Computed values

According to r2SCAN-D4/SMD//B3LYP-D4, Si-O hydrolysis aided by F⁻ (aqueous, SiO2 modeled as the cluster Si(OH)F2-OSiH3) (with 3 extra explicit water molecules and 1 M etchant, via an associative route) (remark: this method missed its lab check; the change with temperature is unreliable) has a log10 of the reaction rate per bond in 1/s from the Eyring equation at 80 °C with 1 M etchant of 4.4.
At the optB88-vdW//rev-vdW-DF2 level, the reaction Ti(CH3)* → Ti* + CH3* on Si-terminated TiSi(210) (axes b < c < a) (remark: this method puts whole depositions too far uphill) shows an energy of reaction with all species adsorbed separately of 0.74 eV.
At the rev-vdW-DF2 level, cyclo[CH(SiI2)CHCHCHCH] adsorbed on silicon-terminated C54-TiSi2(111) shows a shortest adsorbate-to-substrate Si–Ti bond distance of 2.60 Å, a shortest Si-Si bond length at the adsorbate/surface interface of 2.93 Å, a shortest adsorbate-to-substrate I–Si bond distance of 3.05 Å, a length of the I–Si bond in the adsorbed state of 2.64 Å, a length of the Si–C bond in the adsorbed state of 1.98 Å and a longest carbon-carbon bond length in the adsorbate of 1.49 Å.
At the r2SCAN-D4//ωB97X-D3(BJ) level, dissociative ionization of gaseous ZrCl3I into ZrCl2I + Cl⁺ + 2 e⁻ by electron impact (remark: not checked against measurements) shows a thermochemical onset at 0 K of 17.96 eV.
At the PBEsol ΔSCF on r2SCAN+rVV10 geometries level, a C atom (in C5H9N2, which has no bond to the surface; bonded to H and 2 N) of reacted 1,3-dimethylimidazol-2-ylidene (turned into C5H9N2 (with H from the slab, with no bond to the surface)) on Ru(0001) fully covered with fcc-site H (0.99 nm⁻² coverage) (remark: its lab check passed, but had no case like this; other products may be lower; a charge-transfer final state, so the main line may lie higher) shows a C 1s core-electron binding energy (CEBE) from EF on a scale anchored to one measured line of 286.94 eV.
According to DD-PBE0 on HSE06 geometries, interstitial Ti in monoclinic HfO2 (space group P21/c) (charge -1, spin 1/2, about C1 symmetry, nucleus: Hf with 7 O at 2.03 to 2.27 Å, 5.09 Å from the atom with the most spin) (remark: hardly checked against measurements for such a metal; the orbital term is left out, and may be large; the isotropic part lacks core polarization) has a ¹⁷⁷Hf Fermi contact hyperfine interaction of 8.65 MHz and a ¹⁷⁷Hf anisotropic hyperfine parameter b (A∥ = a + 2b) of -0.23 MHz.
According to r2SCAN, Y on Si's site paired with one Si vacancy in YSi (space group Cmcm) (remark: this method missed its lab check on diffusion in compounds; uses lower magnetic states in which it wasn't relaxed) has a migration barrier along the a axis of 3.48 eV, a diffusion activation energy Q along the a axis, defect formation plus migration, stoichiometric composition at 300 °C of 8.73 eV, a migration energy along the c axis of 2.48 eV, an activation enthalpy for diffusion parallel to c, ΔHf + ΔHm, at stoichiometry and 300 °C of 7.72 eV and a diffusion barrier along [001] with the lowest metastable state along the pathway as the energy zero of 1.10 eV.
At the rev-vdW-DF2 level, SiH4(a) → SiH3(a) + H(a) on Si-terminated t-MoSi2(112) predosed to a coverage of 7.3 O atoms/nm² (slab area 1.24 × 10⁻¹⁴ cm² per cell) (remark: this method missed its lab check on clean surfaces' barriers; the layer has a lower arrangement that the search missed; the surface itself rearranges; counts from the reactant's rearranged layer; may include a further rebuilding of the surface) shows a transition-state level on the energy profile, with the gas-phase reactant as zero of 0.40 eV.
According to ωB97M(2)//PBE0-D3(BJ), the gas-phase reaction Ga(NEt2)3 → Ga(NEt2)2 + NEt2 (remark: not checked against measurements) has a bond dissociation enthalpy (BDE) at 298 K of 316.0 kJ mol⁻¹.
At the HSE06 on r2SCAN+rVV10 geometries level, O-doped rock-salt (Fm3̄m) GaN with 6.25% O on the anion sublattice and 2.08% charge-compensating vacancies on the cation sublattice (unstrained Ga47N45O3 supercell) (remark: the same calculation in r2SCAN+rVV10 missed its lab check) shows an energy difference from the wurtzite phase, E − E_wurtzite of 898.1 meV per formula unit.
At the HISS level, the F_O defect in a-In-Zn-O (In/Zn = 1/3) (where the host O atom was bonded to Zn at 1.93, 1.96 and 2.19 Å and to In at 2.17 Å) (remark: a learned potential made the glass; not checked against measurements; one site in one model) shows a (+/-) thermodynamic transition level below the conduction band edge of -0.68 eV.
At the r2SCAN+rVV10 level, the reaction O-H* + HfCp2Cl2 → O-Hf(C5H5)2Cl* + HCl (first ligand exchange) on α-cristobalite SiO2(101) with 4.9 single silanols per nm² (1.63 nm² cell) shows a d(Hf-O) of the new bond, product of 1.98 Å.
At the PBEsol level, the solute Sn on the (111) surface of Cu (space group Fm-3m) (unreconstructed, with the A step (close-packed, with a square microfacet), on the vicinal (557) surface with terraces 12.4 Å wide, one Sn per 7.6 Å of step, with Sn in place of a top-layer Cu atom in the terrace's middle) (remark: converged only to about 0.04 eV) shows a WF shift vs. the pristine surface of -0.05 eV.
At the ωB97M-V//r2SCAN+rVV10 level, the etch reaction ZnF2(s) + HCOOH(g) → ZnF(HCOO)(g) + HF(g) of crystalline ZnF2 (space group P42/mnm) (remark: only r2SCAN+rVV10 has a lab check's verdict) shows an overall reaction energy per atom removed of 2.54 eV.
According to RPBE//rev-vdW-DF2, the reaction Ir(EtCp)(chd)* → Ir(chd)* + (EtCp)* on Ir(211) (chd: 1,3-cyclohexadiene) has an activation barrier relative to the adsorbed reactant of 0.08 eV and a transition-state level on the energy profile, with the gas-phase reactant as zero of -1.83 eV.
At the ωB97M-V//ωB97X-D3(BJ) level, the SeBr3 + Br channel of gas-phase SeBr4 dissociation (remark: not checked against measurements) shows a dissociation energy at 0 K of 1.09 eV.